Calculated properties

## Zr3RhN (No. 63), (110) surface plane, 6.2 Å film
PBEsol results
surface energy per unit area: 2.12 J m-2

## TiIrCoGe (No. 119), (100) surface plane, 5.8 Å film
r2SCAN results
surface energy per unit area: 2.36 J m-2